DFT results

GGA-PBE gives Au4 Br2 Cl1 N3 [C2] a volume of 20.8 Å³/atom.
PET-OMat-S (machine-learned potential) gives As3 Cd4 Cu1 [P-6m2] (1 GPa) a volume of 22.4 Å³/atom.
PBE+D3(BJ) gives Hg1 S2 Sc2 Te2 [R3m] a volume of 28.2 Å³/atom.
GFN1-xTB (tight binding) gives N6 Nb1 Ti5 [P-3m1] a volume of 8.6 Å³/atom.